According to r²SCAN+rVV10, the band of the antisymmetric Ge-H stretch of GeH3 bonded to Ge (2 modes per cell) at the reacting site after the step GeH4(g) → GeH3* + H* (at neighbouring atoms of two dimers in one row (bare Si and bare Ge)) on clean Si(001)-2×1 (2.4 nm² cell) (remark: the product may have lower forms) has a d_avg of the bonds involved in the stretching mode of 1.526 angstrom and a Cartesian harmonic force constant k coupling the two atoms along their bond of 16.0 eV/Å².

At the rev-vdW-DF2 level, the band of the Hf-O stretch of OH bonded to Hf (one mode per cell) at the reacting site after the step Hf-O-H* + SiH3(NiPr2) → Hf-O-SiH3* + HNiPr2 (earlier: HfCl4 binds at O-H and loses Cl as HCl, then H2O replaces the grafted group's Cl with OH, releasing HCl (three times)) on hydroxylated α-cristobalite SiO2(101) (single silanols, 4.9 OH/nm²) (lateral cell size 1.6 nm²) (remark: the product may have lower forms) shows a d_avg of the bonds involved in the stretching mode of 2.035 angstrom.